Computed values

low-cristobalite SiO2(101) carrying 4.9 single silanol (≡Si–OH) sites per nm², etch step (*NH)SiF3 + H2O(g) → *NH2 + SiF3(OH)(g) (H2O breaking the last Si-N back bond), periodic slab with a lateral area of 1.63 nm²
functional: transition-state theory on HSE06-D3(BJ)//r²SCAN+rVV10
remark: r2SCAN+rVV10 missed its lab check on barriers; the reference surface relaxed to a lower form
log base 10 of the number of barrier crossings per second per open site from the gas at 25 °C and 1 Torr: -10.6
log base 10 of the number of barrier crossings per second per open site from the gas at 250 °C and 1 Torr: -5.4
log base 10 of the number of barrier crossings per second per open site from the gas at 600 °C and 1 Torr: -2.5

H-terminated Ge(110) (one H per surface Ge atom), etch step (*Ge)(*GeH)2GeH + CF2(g) → (*Ge)(*GeH)GeH-CF2-*GeH (CF2 inserting into the Ge-Ge chain bond), periodic slab with a lateral area of 1.36 nm²
functional: transition-state theory on HSE06-D3(BJ)//r²SCAN+rVV10 with a ωB97M-V cluster correction
remark: r2SCAN+rVV10 missed its lab check on barriers; a barrierless path may exist
log base 10 of the number of barrier crossings per second per open site from the gas at 25 °C and 1 Torr: -17.9
log base 10 of the number of barrier crossings per second per open site from the gas at 250 °C and 1 Torr: -9.6
log base 10 of the number of barrier crossings per second per open site from the gas at 600 °C and 1 Torr: -5.0
decadic logarithm of the barrier-crossing rate constant in s⁻¹ from the adsorbed state at 25 °C: -9.6